Ni6O8Zr (space group #225) by r2SCAN meta-GGA -> density 5.38 g/cm³, energy above competing phases 121 meV/atom, cohesive energy 5.32 eV/atom
Rh2Si3Te3 (space group #148) by HSEsol -> formation energy -0.58 eV per atom
CMgO3Sc3 (space group #221) by r2SCAN meta-GGA -> density 4.09 g/cm³, energy above competing phases 85 meV/atom, cohesive energy 6.31 eV/atom, states at Fermi level 0.16 per eV per atom
Bi2GeO5 (space group #36) by r2SCAN meta-GGA -> density 8.09 g/cm³, energy above competing phases 8 meV/atom, cohesive energy 4.36 eV/atom
Ca2HgSe3 (space group #164) by HSE06 hybrid DFT -> computed least direct gap 2.26 eV
Ir2Ni2Rh (space group #12) by r2SCAN meta-GGA -> magnetic moment 0.27 μB per atom
actinium mononitride (space group #225) by r2SCANh -> formation energy -1.30 eV per atom
rubidium tellurite (space group #147), (0001) facet by r2SCAN meta-GGA -> surface energy 0.20 J/m²
InLiPdTi (space group #216), temperature: 600, bands: hse06, carriers: holes, doping: 19 by AMSET without the carriers' screening of phonons (r2SCAN's bands fitted to HSE06's, with spin-orbit coupling) -> mobility of holes at 600 K by AMSET 29 cm²/(V s), mobility of holes at 600 K by AMSET along the second-best axis 29 cm²/(V s), share of polar phonons in the pure crystal's scattering of holes at 600 K 90 %, rate at which polar phonons scatter holes in the pure crystal at 600 K 49.6 per ps, mobility with 10¹⁹ holes per cm³ at 600 K by AMSET 26 cm²/(V s), conductivity with 10¹⁹ holes per cm³ at 600 K by AMSET 42 S/cm
AuLuSi (space group #216), temperature: 300, bands: hse06, carriers: holes, doping: 19 by AMSET without the carriers' screening of phonons (r2SCAN's bands fitted to HSE06's, with spin-orbit coupling) -> share of polar phonons in the pure crystal's scattering of holes at 300 K 62 %, rate at which polar phonons scatter holes in the pure crystal at 300 K 3.2 per ps, conductivity with 10¹⁹ holes per cm³ at 300 K by AMSET 767 S/cm, Seebeck coefficient with 10¹⁹ holes per cm³ at 300 K by AMSET 240 μV/K
Al2O8P2S6W3 (space group #150), temperature: 300 by r2SCAN+rVV10 -> lattice thermal conductivity in its best direction at 300 K by the Boltzmann equation in r2SCAN 31.52 W/(m K), mean lattice thermal conductivity with one isotope of each element at 300 K by the Boltzmann equation in r2SCAN 22.12 W/(m K), share of the heat-carrying phonons' scattering that is by four-phonon collisions at 300 K by the Boltzmann equation in r2SCAN 18.7 %, free path beyond which half of the heat is carried at 300 K by the Boltzmann equation in r2SCAN 144.1 nm, lattice thermal conductivity along a at 300 K by the Boltzmann equation in r2SCAN 31.52 W/(m K), lattice thermal conductivity along b at 300 K by the Boltzmann equation in r2SCAN 31.52 W/(m K)
As2CaO6 (space group #162), temperature: 300 by Boltzmann equation in r2SCAN -> mean lattice thermal conductivity at 300 K by the Boltzmann equation in r2SCAN 17.05 W/(m K), lattice thermal conductivity in r2SCAN at 300 K in the worst direction 7.80 W/(m K), ratio of the best direction's lattice thermal conductivity to the worst's at 300 K by the Boltzmann equation in r2SCAN 2.79, mean width of the phonons, as a share of their frequency, at 300 K by the Boltzmann equation in r2SCAN 0.85 %, share of the lattice thermal conductivity that is tunnelling between modes at 300 K by the Boltzmann equation in r2SCAN 1.92 %